DFT results

With r²SCAN+rVV10, we obtain for KAuThTe3 [Cmcm] a nearest-neighbour bond length d(Au–Te) of 2.77 Å, a nearest-neighbour bond length d(Th–Te) of 3.13 Å and a nearest-neighbour bond length d(K–Te) of 3.52 Å.